Within r2SCAN meta-GGA, NbTa$_{3}$O$_{10}$ [Cm, no. 8] (remark: doubtful) is found to have a hole conductivity effective mass (directional harmonic mean) of 2.123 m0.

BaSrZr2O6 [Imm2] (-2% uniaxial strain along [100]) was studied in r2SCAN meta-GGA, where its distance from O to its farthest first-shell neighbor equals 2.119 Å and its mean lateral strain ε$_{lat}$ equals 0.500 %.

WAgCoCu [F-43m] was studied in r2SCAN meta-GGA (remark: doubtful), where its formation energy from the elements equals 0.65 eV atom⁻¹.

Within DFT (PBEsol), SnCr$_{3}$O$_{8}$ [P2, no. 3] is found to have a formation energy from the elements of -1.86 eV atom⁻¹.

Ru$_{6}$MoCr [P-6m2, no. 187] (uniaxial [11-20] strain of +3%, laterally clamped) was studied in r2SCAN meta-GGA, where its average nearest-neighbor distance ⟨d$_{NN}$⟩ equals 2.644 Å, its minimum first-shell distance around Mo equals 2.657 Å and its distance from Mo to its farthest first-shell neighbor equals 2.789 Å.

Within HSE06 hybrid DFT, CrNb$_{2}$TaN$_{4}$ [R3m, no. 160] is found to have a calculated bandgap of 0.00 eV.

Co$_{2}$TaMg [Fm-3m, no. 225] (in the MgTaIr$_{2}$ lattice) was studied in DFT-LDA, where its net magnetic moment μ equals 0.22 μB/atom.

Ti2Pd3NiGe3 [Amm2] (+1.5% biaxial strain in the (001) plane) was studied in DFT (PBEsol), where its density of states within about 0.2 eV of the Fermi energy equals 0.971 states/eV per atom, its E$_{strained}$ − E$_{unstrained}$ equals 4.499 meV per atom and its mean in-plane stress σ$_{∥}$ (positive = tensile) equals 3.429 GPa.